formula  case  method  remark  result
SiO₂(101) (α-cristobalite, single SiOH: 4.9 nm⁻²)  Si atom (in C7H9O2Si; bonded to 2 O and C, and to O of the surface) of the adsorbed product of the step O-SiPh(OMe)2* + H2O → O-SiPh(OH)(OMe)* + MeOH (earlier: SiPh(OMe)3 binds at O-H and loses OMe as MeOH), adsorbate coverage of 0.61 per nm²  PBEsol ΔSCF on r2SCAN+rVV10 geometries  not checked against measurements; the product may have lower forms  core-level Si 2p3/2 binding-energy shift (relative to Si bonded to 3 O and C in gaseous SiPh(OMe)3) 0.53 eV
Ru(0001)-(2×2) with 0.25 ML of O in hcp sites  Si atom (in ClHSi; bonded to H and Cl, and to O and 2 Ru of the surface) of reacted SiH3Cl (split into ClHSi (on O and Ru) and 2 × H (on Ru)), adsorbate coverage of 0.99 per nm²  r2SCAN ΔSCF on r2SCAN+rVV10 geometries  not checked against measurements; other products may be lower  vacuum-referenced Si 2p3/2 BE shift (adsorbate-free substrate's work function added) from the gas-phase SiH₃Cl value for Si with bonds to 3 H and Cl -2.53 eV; initial-state part of the Si 2p3/2 shift (relative to Si bonded to 3 H and Cl in gaseous SiH3Cl, after adding the adsorbate-free surface's work function) 0.57 eV; final-state (screening) part of the Si 2p3/2 shift (relative to Si bonded to 3 H and Cl in gaseous SiH3Cl, after adding the adsorbate-free surface's work function) -3.10 eV
bare, unpassivated (0001) surface of the α polymorph of Al₂O₃  Si atom (in Cl5Si2; bonded to 3 Cl and Si) of reacted Si2Cl6 (split into Cl5Si2 (on Al and O) and Cl (on Al)), adsorbate coverage of 0.73 per nm²  HSE06 ΔSCF on r2SCAN+rVV10 geometries  not checked against measurements; other products may be lower  Si 2p3/2 binding energy minus that of Si bonded to 3 Cl and Si in gaseous Si₂Cl₆ -1.77 eV